A free-standing 2D crystal of ScSiSe3 (space group R-3) (1-layer slab) was studied in HSE06+D3(BJ), where its electron affinity equals 4.61 eV.
Ti3In (space group Pm-3m) was studied in PBEsol+DMFT, where its largest lasting moment of a d shell in the paramagnet equals 0.296 μB, its largest instantaneous moment of a d shell equals 1.699 μB and its mass enhancement of the quasiparticles equals 1.320.
Within LDA, a neutral interstitial C atom in InNiSc2 (space group P4/mmm) (pure-element reservoirs, 32-atom supercell) (remark: doubtful: it includes the strain energy of another functional's geometry) is found to have a formation energy of -1.14 eV.
Within PBEsol, RuZr2Ge2 (space group P4/mbm) (remark: without LO-TO splitting) is found to have a highest zone-center phonon of 287 cm⁻¹.
A substitutional Pd impurity at the Cu site in CuAgScY (space group P4mm) (on 1 of 8 sublattice sites) was studied in r2SCAN, where its lattice constant a equals 3.418 Å, its lattice constant c equals 6.962 Å, its mean distance from the doped site to its 13 nearest neighbours equals 3.105 Å and its change in volume per atom equals 0.324 %.
Cu2PdSc4Mg (space group R-3m) was studied in optPBE-vdW, where its density of states within about 0.2 eV of the Fermi level equals 0.810 states/eV per atom.
the (0 1 0) SnHgAg2S3Te surface (space group Cm) (t_film = 16.3 Å) was studied in r2SCAN, where its electron affinity equals 5.16 eV.
Within HSE06, As substituting for S (site 2 of 7) in Ag4CdGe2S7 (space group Cc) (1 in 14) is found to have a lattice constant a of 17.62 Å, a lattice constant b of 6.901 Å, a lattice constant c of 10.76 Å, a mean distance from the doped site to its 4 nearest neighbours of 2.522 Å and a change in volume per atom of 1.214 %.
the (0 1 0) BiTl5Te4 surface (space group C2/m) (t_film = 9.0 Å) was studied in PBEsol, where its electron affinity equals 3.79 eV.
the (10-10) NiCo5Fe6 surface (space group P-3m1) (t_film = 3.4 Å) was studied in SevenNet-l3i5 (machine-learned potential), where its surface energy equals 2.22 J/m².
Within HISS, TaLaBa2O6 (space group R-3) is found to have a calculated widest gap near the Fermi level of 5.929 eV and a calculated gap between filled and empty levels of 5.929 eV.
Within HSE06, HgCuNaGeS4 (space group C2) is found to have a calculated band gap of 1.61 eV.
Sn3GaCo2 (space group Fmm2) was studied in PBEsol, where its volume equals 16.7 Å³ per atom.
A neutral Pt vacancy (site 1 of 4) in Al9Cu2Pt4 (space group P3m1) (pure-element reservoirs, 45-atom supercell) was studied in r2SCAN+D3(BJ)-ATM+SOC (remark: doubtful: it includes the strain energy of another functional's geometry), where its formation energy equals 3.54 eV.
Within r2SCAN+rVV10+SOC, a neutral Zr vacancy in Zr2Co2Al (space group Immm) (30-atom cell) is found to have a density of states within about 0.4 eV of the Fermi level of 0.814 states/eV per atom.
Within vdW-DF, the (11-20) PbZr2C MAX phase surface (t_film = 6.7 Å) is found to have a density of states within about 0.2 eV of the Fermi level of 0.721 states/eV per atom.
Within HSE06, In7P4Sb3 (space group P1) is found to have a calculated widest gap near the Fermi level of 0.402 eV and a calculated gap between filled and empty levels of 0.402 eV.
Within PET-OMat-S (machine-learned potential), a substitutional Hf impurity at the Nb site in NbTi2CrN4 (space group P2/m) (on 1 of 4 sublattice sites) is found to have a substitution energy of -1.79 eV.
the (0 0 1) WZnO4 surface (space group P21/c) (t_film = 10.3 Å) was studied in PBEsol, where its calculated smallest direct gap equals 2.232 eV.
A substitutional In impurity at the Sn site in Sn2TaHfS8 (space group C2/m) (on 1 of 4 sublattice sites) was studied in HSE06+D3(BJ), where its density of states within about 0.4 eV of the Fermi level equals 0.239 states/eV per atom.
Within PET-OMat-S (machine-learned potential), FeMn4Ta5 (space group P4/mmm) is found to have a bulk modulus of 224 GPa.
Within r2SCAN+SOC, a substitutional Ge impurity at the In site in InPt2Ba5 (space group Fmmm) (on 1 of 4 sublattice sites) (remark: doubtful: it includes the strain energy of another functional's geometry) is found to have a substitution energy of -0.26 eV.
Within PBEsol, the (11-20) Ti2Zr2C3N surface (space group R-3m) (t_film = 4.7 Å) is found to have a surface energy of 3.41 J/m².
Within r2SCAN+D3(BJ), the (1 1 0) InRuSc surface (space group I4mm) (t_film = 11.8 Å) is found to have a surface energy of 1.87 J/m².